Simulation summary

α-In2Se3 homobilayer in the AbBcA BaCcB configuration with both tetrahedrally coordinated sides at the outer surfaces, P⊥ = 8 GPa, sites bottom → top, anions uppercase / HSE06 on r²SCAN+rVV10 geometries (remark: not checked against measurements; a layer's own planes slip at some shifts, so it may keep its form only by symmetry; the stacking is a saddle in r2SCAN+rVV10 once the layers' own planes may shear) / valence band edge vs. the vacuum level above the top surface (at 0.42 of the way along Γ→K): -4.887 eV / VBM weight on layer 1 from the bottom: 50 % / VBM weight on layer 2 from the bottom: 50 % / CBM at Γ vs. vacuum (top surface): -4.063 eV / projected weight of the lowest-energy conduction band state on layer 1 from the bottom: 48 % / projected weight of the lowest-energy conduction band state on layer 2 from the bottom: 52 %
polar o-ZrO2 with 6.25% of the cations replaced by Y and 1.56% of the O sites left vacant as compensation, Zr30Y2O63 SQS supercell, one configuration, matched to the polar phase's (111) plane at -1% biaxial strain, own lowest-energy orientation / PBEsol (remark: not checked against measurements) / smallest of the three pseudocubic lattice parameters: 5.058 angstrom / intermediate pseudo-cubic cell parameter: 5.084 angstrom / pseudocubic long-axis length: 5.239 angstrom
bare Cu(111), ordered monolayer of the phosphonic acid C10H6F17O3P (R-PO(OH)2 → RPO3H* + ½ H2, R = 1H,1H,2H,2H-perfluorodecyl), 3.64 molecules per nm², 2 per cell / rev-vdW-DF2 (remark: this kind of calculation missed its lab check) / SAM thickness (uncoated surface's top atom to molecules' top atom, H atoms excluded): 15.6 angstrom
an isolated pair of neutral Ne and Te atoms, lowest electronic state found, relative to the separate atoms / scalar-relativistic r²SCAN (remark: not checked against measurements) / interatomic potential energy U(r) at r = 1.1 Å: 55.53 eV / interatomic potential energy U(r) at r = 1.2 Å: 35.06 eV / interatomic potential energy U(r) at r = 1.3 Å: 22.52 eV / interatomic potential energy U(r) at r = 1.4 Å: 14.75 eV / interatomic potential energy U(r) at r = 1.5 Å: 9.892 eV / interatomic potential energy U(r) at r = 1.6 Å: 6.815 eV
CH3CH2CH2 adsorbate on the Ni/Si-terminated NiSi(111) facet / rev-vdW-DF2 / minimum adsorbate–surface C–Si distance: 1.91 angstrom / intra-adsorbate C–C bond length: 1.53 angstrom
Al(111)/wz-Al0.67Sc0.33N(0001)/Al(111) heterostructure under short-circuit conditions, 8 cation planes thick, ordered alloy with zigzag chains of the rarer cation, fcc Al strained to fit the film, abrupt single-domain model, with 2/3 N added for each outermost cation at its top interface, polarized toward the top interface / RPBE on r²SCAN+rVV10 geometries (remark: not checked against measurements; an electrode reconstructed) / internal electric field along the film normal (positive along the polarization): 0.1 MV/cm
the reaction cyclo[CH(SiCl2)CHCHCHCH]* → (Cp)* + SiCl2* on Co/Si-terminated CoSi(100) / r²SCAN+rVV10//rev-vdW-DF2 (remark: not checked against measurements; the slab's lower magnetic state isn't used) / reaction energy with each species adsorbed separately: 0.23 eV
N_O in amorphous Ga-Zn oxide (Ga:Zn = 1:2), O site with Ga–O = 1.87 Å and Zn–O = 1.99, 2.20, 2.21 Å before defect formation / r2SCAN (remark: a learned potential made the glass; not checked against measurements, and a related check on crystals missed; the RPA puts such levels lower in energy; one site in one model) / charge-state transition level (+1/-1) under the CBM: 1.23 eV
gaseous GeMeEt, name: ethyl(methyl)germanium / ωB97M-V//ωB97X-D3(BJ) / energy of the relaxed cation relative to the cation at the neutral geometry: -0.43 eV / change in anion energy upon geometry optimization from the neutral structure: -0.09 eV
amorphous InGaZnO_x (In/Ga/Zn molar ratio 3/1/1), Ga atom (bonded to 4 O at 1.80 to 1.94 Å), undefected host, quenched structure no. 3 / r²SCAN with semicore states (remark: such values missed their lab check; a learned potential made the glass) / nuclear quadrupole coupling constant C_Q of ⁷¹Ga: 21.4 MHz
amorphous Al2O3 with 7.2 OH/nm², reaction [C4H4N]* + MoCl5 → Cl* + [C4H4N]MoCl4 at a full inhibitor layer of pyrrole (bound by pyrrole + OH* → C4H4N* + H2O; 2.7 per nm²), 10 Pa gas pressure, 1.11 nm² cell / transition-state theory on optB88-vdW//r²SCAN+rVV10 (remark: not checked against measurements; from a constrained structure, not a true saddle; one patch of a glass that a learned potential made; the slab has a lower form; with estimated vibrations) / log10 of the first-order rate constant for reaction of the adsorbed species, in s⁻¹, at 400 °C: -0.3
the reaction W((CH3)3CN)2(N(CH3)2)* → W((CH3)3CN)(N(CH3)2)* + (CH3)3CN* on Si-terminated tetragonal WSi2(112) / RPBE//rev-vdW-DF2 (remark: this method puts whole depositions too far uphill) / reaction energy with each species adsorbed separately: -0.72 eV